## reaction MoF6* + H* → MoF5* + HF* on Si-terminated tetragonal MoSi2(112) precovered with 7.3 H per nm², 1.24 nm² cell
harmonic transition-state theory on rev-vdW-DF2 results
remark: this method missed its lab check on clean surfaces' barriers; the surface itself rearranges; the layer rearranges into a higher form than its reference, and a lower one may exist; a ligand has nearly left the adsorbed molecule; a lower path, on which other bonds change too, may exist; may be too fast, as any rise to the separated fragments isn't counted
log10 of the forward rate constant in s⁻¹ (200 °C, per site at unit coverages): -9.6
log10 of the forward rate constant in s⁻¹ (300 °C, per site at unit coverages): -5.5
log10 of the forward rate constant in s⁻¹ (400 °C, per site at unit coverages): -2.6

## reaction Ru(CH2CHCHCH2)(PhEt)* → Ru(PhEt)* + CH2CHCHCH2* on Ru(10-11), PhEt: ethylbenzene
harmonic transition-state theory on RPBE//rev-vdW-DF2 results
remark: the barrier may be far too high, as the path may not begin at the reactant's lowest pose; the saddle is mainly another motion than the bond's breaking
log10 of the forward rate constant in s⁻¹ (200 °C): 7.7
log10 of the forward rate constant in s⁻¹ (300 °C): 8.7
log10 of the forward rate constant in s⁻¹ (400 °C): 9.5
log10 of the backward rate constant in s⁻¹ (300 °C, per site at unit coverages): 3.5
log10 of the reaction probability per collision from the gas (300 °C): 0.0

## CCHCHCCHC_ads → CHCCHCHC_ads + C_ads on TiSi2(021) (C49 phase, Si surface termination, Miller indices for a < c < b)
harmonic transition-state theory on rev-vdW-DF2 results
remark: this method missed its lab check on barriers
log10 of the forward rate constant in s⁻¹ (200 °C): -2.9
log10 of the forward rate constant in s⁻¹ (300 °C): -0.1
log10 of the forward rate constant in s⁻¹ (400 °C): 1.9
log10 of the backward rate constant in s⁻¹ (300 °C, per site at unit coverages): -2.0

## splitting of NH2NH* into co-products NH2* and NH* on the (110) face of molybdenum
harmonic transition-state theory on rev-vdW-DF2 results
remark: this method missed its lab check on barriers
log10 of the forward rate constant in s⁻¹ (200 °C): 9.7
log10 of the forward rate constant in s⁻¹ (300 °C): 10.4
log10 of the forward rate constant in s⁻¹ (400 °C): 11.0
log10 of the backward rate constant in s⁻¹ (300 °C, per site at unit coverages): -11.2

## the reaction SiH3OC(CH3)(CHC(CH3)(O))* → SiH2OC(CH3)(CHC(CH3)(O))* + H* on Ni/Si-terminated NiSi(111)
harmonic transition-state theory on optB88-vdW//rev-vdW-DF2 results
remark: the same calculation in rev-vdW-DF2 missed its lab check on barriers; a lower, chelated state may have been missed; the barrier may be too low, as DFT didn't follow the whole path
log10 of the forward rate constant in s⁻¹ (200 °C): 9.7
log10 of the forward rate constant in s⁻¹ (300 °C): 10.1
log10 of the forward rate constant in s⁻¹ (400 °C): 10.5

## Cu(111) surface reaction AlH2(N(CH3)3) → AlH2 + N(CH3)3 (all species adsorbed)
harmonic transition-state theory on rev-vdW-DF2 results
remark: this method missed its lab check on barriers
log10 of the forward rate constant in s⁻¹ (200 °C): 5.7
log10 of the forward rate constant in s⁻¹ (300 °C): 7.1
log10 of the forward rate constant in s⁻¹ (400 °C): 8.1
log10 of the backward rate constant in s⁻¹ (300 °C, per site at unit coverages): 10.1

## *CH3CO → *CH3C + *O over W(110)
harmonic transition-state theory on optB88-vdW//rev-vdW-DF2 results
remark: the same calculation in rev-vdW-DF2 missed its lab check on barriers
log10 of the forward rate constant in s⁻¹ (200 °C): 12.1
log10 of the forward rate constant in s⁻¹ (300 °C): 12.3
log10 of the forward rate constant in s⁻¹ (400 °C): 12.4
log10 of the backward rate constant in s⁻¹ (300 °C, per site at unit coverages): -4.5

## formation of cyclo[CCHCHCHCHCH]* and H* from cyclo[CCHCH2CHCHCH]* on the Co(0001) facet
harmonic transition-state theory on r²SCAN+rVV10//rev-vdW-DF2 results
remark: the same calculation in rev-vdW-DF2 missed its lab check on barriers
log10 of the forward rate constant in s⁻¹ (200 °C): 8.4
log10 of the forward rate constant in s⁻¹ (300 °C): 9.3
log10 of the forward rate constant in s⁻¹ (400 °C): 9.9
log10 of the backward rate constant in s⁻¹ (300 °C, per site at unit coverages): 2.5